Simulation summary

Q: What does optB88-vdW on rev-vdW-DF2 geometries give for an ordered monolayer of the thiol C4H10S (R-SH → RS* + ½ H2, R = butyl) on unmodified tungsten (110) (3.54 molecules per nm², 1 per cell) (remark: not checked against measurements; noisy by about 0.05 eV)?
A: The work function of the uncoated surface is 5.05 eV.